Crystal & System & Theory & Remark & Result \\
\hline
reaction Ru(C2H5)Cp(CO)2* → Ru(C2H4)Cp(CO)2* + H* on Ru(0001) precovered with 5.0 C2H5 per nm² & slab cell with a surface area of 1.59 nm² & harmonic transition-state theory on RPBE//rev-vdW-DF2 & the layer rearranges into a higher form than its reference, and a lower one may exist; the search may have missed a lower arrangement of the layer; may be too fast, as any rise to the separated fragments isn't counted; the reactant is unbound in this method, so this means little & log10(k$_1$/s⁻¹), forward step, T = 200 °C 0.4; log10(k$_1$/s⁻¹), forward step, T = 300 °C 2.7; log10(k$_1$/s⁻¹), forward step, T = 400 °C 4.3 \\
reaction RhO(EtCp)* → Rh(EtCp)* + O* on Rh(111) & - & harmonic transition-state theory on rev-vdW-DF2 & this method missed its lab check on barriers & log10(k$_1$/s⁻¹), forward step, T = 200 °C 11.5; log10(k$_1$/s⁻¹), forward step, T = 300 °C 11.8; log10(k$_1$/s⁻¹), forward step, T = 400 °C 11.9; log10 of the reverse rate constant in s⁻¹ at 300 °C, per site at unit coverages 9.3 \\